{"formula": "cubic ErNi4Ag", "sg": "F-43m", "case": "-1.5% (001) biaxial strain, out-of-plane dimension fixed", "xc": "DFT-PBEsol", "mean NN distance [Å]": 2.518, "d_min(Ag–first shell) [Å]": 2.801, "maximum distance from Ag to its first-shell neighbors [Å]": 2.938}
{"formula": "rhombohedral Pt4GeSi3", "sg": "R3", "case": "at the lattice parameters of Ni4GeSi3", "xc": "DFT-PBEsol", "mean NN distance [Å]": 2.329, "mean Pt-site bond distance (CN = 13) [Å]": 2.613}
{"formula": "orthorhombic Ca2CdGe", "sg": "Fmmm", "case": "+2% strain along the [001] axis, no transverse cell relaxation", "xc": "DFT-PBE", "mean NN distance [Å]": 3.198, "d_min(Ge–first shell) [Å]": 3.224, "maximum distance from Ge to its first-shell neighbors [Å]": 3.337}
{"formula": "trigonal Si2CGe", "sg": "P3m1", "case": "+2% (10-10) biaxial strain, out-of-plane dimension fixed", "xc": "DFT-PBE", "mean NN distance [Å]": 2.073, "d_min(Si–first shell) [Å]": 1.948, "maximum distance from Si to its first-shell neighbors [Å]": 2.103}
{"formula": "TiSi2-type TiGe2", "case": "shear strain of +1.5% between the [001] and [010] directions", "xc": "DFT-PBEsol", "mean NN distance [Å]": 2.608, "d_min(Ti–first shell) [Å]": 2.608, "maximum distance from Ti to its first-shell neighbors [Å]": 2.883}
{"formula": "SnSiS2Se2", "case": "two-dimensional structure", "xc": "DFT-r2SCAN", "mean NN distance [Å]": 2.439, "height difference Δz between the highest and lowest atoms [Å]": 2.927, "lattice parameter along the a axis [Å]": 3.570, "cell parameter along the b axis [Å]": 6.232, "mean Si-site bond distance (CN = 6) [Å]": 2.438}
{"formula": "CoPdGe", "sg": "P4/nmm", "case": "on the lattice of IrPdGe", "xc": "DFT-r2SCAN", "mean NN distance [Å]": 2.479, "mean Co-site bond distance (CN = 12) [Å]": 2.720}
{"formula": "Ru4Cu3Al3", "sg": "C2/m", "case": "+3% biaxial strain in the (001) plane, other dimensions held", "xc": "DFT-r2SCAN", "mean NN distance [Å]": 2.557, "d_min(Al–first shell) [Å]": 2.557, "maximum distance from Al to its first-shell neighbors [Å]": 3.098}